First-principles data

Task: estimate the PBEsol result for neutral scandium on the indium site (site 4 of 4) in AlIn$_4$ScN$_6$ (No. 5) (supercell size: 36 atoms).
Answer: theoretical widest gap near the Fermi level 1.154 eV and theoretical gap between filled and empty levels 1.154 eV

Task: estimate the PBEsol result for YHf2Zr3N6 (C2/m) (remark: without LO-TO splitting).
Answer: top optical phonon 558 cm-1

Task: estimate the LDA result for CuRb$_2$F$_5$ (No. 123).
Answer: theoretical widest gap near the Fermi level 4.192 eV and theoretical gap between filled and empty levels 0.000 eV

Task: estimate the HSE06 result for a phosphorus substitutional on tellurium (site 1 of 2) in WTa$_2$Se$_4$Te$_2$ (No. 156) (1/8 substitution) (remark: doubtful: it includes the strain energy of another functional's geometry).
Answer: substitution energy 0.32 eV

Q: What does r²SCAN+D4 give for Tl$_4$SrBaO$_4$ (No. 10)?
A: The mean electron mass is 0.32 m_e.

Q: What does PBEsol give for In substituting for Sn (site 1 of 2) in LaRh4Sn6 (I-42m) (1 in 18)?
A: The density of states within about 0.4 eV of the Fermi level is 0.426 states/eV per atom.

Q: What does PBEsol give for Ta$_3$TiC$_2$Sn$_2$(11$\bar{2}$0) surface (No. 156) (t$_{film}$ = 4.8 Å)?
A: The surface energy is 2.27 J/m2.

Q: What does PBEsol give for NiPt$_3$RhW (No. 63) (remark: without LO-TO splitting)?
A: The top optical phonon is 230 cm-1.

Task: estimate the rev-vdW-DF2 result for Ga$_3$InNi$_4$La$_2$ (No. 115).
Answer: density of states within about 0.4 eV of the Fermi level 0.759 states/eV per atom

Task: estimate the PBEsol result for a neutral missing aluminum atom (site 1 of 4) in Al$_7$Ni$_5$Rh$_2$ (No. 10) (28-atom supercell, referenced to the pure elements).
Answer: defect formation energy 2.78 eV

Q: What does HSE06 give for Ga$_2$Ti$_2$Hf (No. 127) (remark: doubtful: it includes the strain energy of another functional's geometry)?
A: The energy of formation is -0.45 eV/atom.

Q: What does PBEsol give for HgCd$_4$SSe$_4$(100) surface (No. 44) (t$_{film}$ = 8.6 Å)?
A: The surface energy is 0.32 J/m2.